When cubic Sn₇C [P4̄3m, No. 215] is calculated with r2SCAN, the volume is 29.7 Å³/atom.
When FeMo5Co [Amm2] is calculated with r2SCAN, the density is 9.659 g/cm³, the mean distance to the nearest neighbour is 2.650 Å, the lattice constant a is 4.398 Å, the lattice constant b is 4.397 Å, the lattice constant c is 21.14 Å and the mean distance from Fe to its 8 nearest neighbours is 2.686 Å.